cubic Ti₃Pt [Pm3̄m] by vdW-DF-cx => density of states N(E) averaged over approximately EF ± 0.4 eV 1.522 states/eV per atom
Fe2CoNi [Pmmm] by LDA => density of states N(E) averaged over approximately EF ± 0.4 eV 1.478 states/eV per atom, spin polarization ratio near the Fermi energy 22.39 %, largest atomic spin magnetic moment 1.861 μ_B
tetragonal ZrIn₃ [I4/mmm] by AM05 => density of states N(E) averaged over approximately EF ± 0.4 eV 0.314 states/eV per atom
rock salt gallium monotelluride by MN15-L => density of states N(E) averaged over approximately EF ± 0.4 eV 0.397 states/eV per atom
orthorhombic VPd₂ [Immm] by GGA-PBEsol => density of states N(E) averaged over approximately EF ± 0.4 eV 0.826 states/eV per atom
orthorhombic Ba₂Cu₂AsSb [Pmma] by r²SCAN => density of states N(E) averaged over approximately EF ± 0.4 eV 0.146 states/eV per atom
triclinic SrCaAgMg [P1̄], 2 + 2 superlattice by r²SCAN => density of states N(E) averaged over approximately EF ± 0.4 eV 0.718 states/eV per atom
Rh10SnPb [Cmmm], 1 + 1 superlattice by GGA-PBEsol => density of states N(E) averaged over approximately EF ± 0.4 eV 1.228 states/eV per atom
monoclinic SrCaPd₂Ga [C2], 1 + 1 superlattice by HSEsol => density of states N(E) averaged over approximately EF ± 0.4 eV 0.394 states/eV per atom
tetragonal Nb₂Fe [I4/mmm] by LDA => density of states N(E) averaged over approximately EF ± 0.4 eV 1.012 states/eV per atom, spin polarization ratio near the Fermi energy 15.79 %, Hill shear modulus 38.73 GPa, E_VRH 109.7 GPa, C11 270.4 GPa, C12 220.8 GPa
monoclinic ZrSnS₂TeSe [Cc], 1 + 1 superlattice by rSCAN => density of states N(E) averaged over approximately EF ± 0.4 eV 0.197 states/eV per atom
tetragonal TaTiW₂ [P4/mmm], 1 + 1 superlattice by GGA-PBEsol => density of states N(E) averaged over approximately EF ± 0.4 eV 1.142 states/eV per atom, Hill shear modulus 71.59 GPa, E_VRH 194.9 GPa, isotropic Poisson ratio (VRH) 0.361, longitudinal acoustic velocity (polycrystalline average) 4.625 km/s, polycrystalline shear wave velocity 2.156 km/s
tetragonal Zr₂WSi₂ [P4/mbm] by GGA-PBEsol => density of states N(E) averaged over approximately EF ± 0.4 eV 0.379 states/eV per atom
tetragonal IrCoSi [P4/nmm] by r²SCAN (remark: doubtful: a missing or small moment may come from starting with too little spin, or none) => density of states N(E) averaged over approximately EF ± 0.4 eV 1.019 states/eV per atom
tetragonal LaYN₂ [P4/mmm], 1 + 1 superlattice by r²SCAN => density of states N(E) averaged over approximately EF ± 0.4 eV 0.084 states/eV per atom
rock salt zinc monosulfide [Fm3̄m] by TPSS => density of states N(E) averaged over approximately EF ± 0.4 eV 0.214 states/eV per atom
orthorhombic Mg₄TiIn [Amm2] by v2-sregTM => density of states N(E) averaged over approximately EF ± 0.4 eV 0.748 states/eV per atom, spin polarization ratio near the Fermi energy 10.83 %, largest atomic spin magnetic moment 0.981 μ_B
hexagonal Hf₄Os₂Al₃In₃ [P6̄m2], 1 + 1 superlattice by MS0 => density of states N(E) averaged over approximately EF ± 0.4 eV 0.617 states/eV per atom
orthorhombic CoPdGe₂ [Pmc2₁], 1 + 1 superlattice by GGA-PBEsol => density of states N(E) averaged over approximately EF ± 0.4 eV 0.384 states/eV per atom, ω_max(Γ) of the simulation cell 291.3 cm-1
orthorhombic Cr₂FeGa [Immm] by r²SCAN => density of states N(E) averaged over approximately EF ± 0.4 eV 0.784 states/eV per atom
trigonal Mg₂CrMoN₄ [P3̄m1], 2 + 2 superlattice by r²SCAN => density of states N(E) averaged over approximately EF ± 0.4 eV 0.086 states/eV per atom
monoclinic RhCo₄ [C2/m] by GGA-PBEsol => density of states N(E) averaged over approximately EF ± 0.4 eV 1.332 states/eV per atom, spin polarization ratio near the Fermi energy -35.79 %, largest atomic spin magnetic moment 1.680 μ_B
BaSr2Mg [P4mm] by HSE06 => density of states N(E) averaged over approximately EF ± 0.4 eV 0.976 states/eV per atom, Hill shear modulus 9.05 GPa, E_VRH 22.10 GPa, C11 24.49 GPa, C12 5.43 GPa, C13 10.05 GPa
Nb2Mo4Co3Ru3 [Pmm2], 2 + 2 superlattice by SOGGA11 => density of states N(E) averaged over approximately EF ± 0.4 eV 1.097 states/eV per atom, spin polarization ratio near the Fermi energy -0.67 %, largest atomic spin magnetic moment 0.203 μ_B